Simulation summary

formula & system & functional & remark & result \\
\hline
a single Cu adatom on Au(111) under 3% of biaxial compression & - & r2SCAN+rVV10 & not checked against measurements & ΔE_hop, easy direction 0.059 eV \\
initially bare rutile TiO2(110), after replacing 1.7 O per nm² by 2 Br each & 1.15 nm² cell & r2SCAN+rVV10 & a rebuilt layer, which a real surface needn't reach; sensitive to the slab's thickness & pre-modification mean Bader charge of surface Ti that becomes bonded to 1 added Br 2.33 e; mean QTAIM (Bader) atomic charge of surface Ti in the modified surface, 1 added Br attached 2.29 e; mean d(Ti–O) of intact back bonds, pre-modification, surface Ti receiving 1 added Br 1.991 Å; final mean length of surviving Ti–O back bonds at surface Ti coordinated by 1 added Br 1.953 Å \\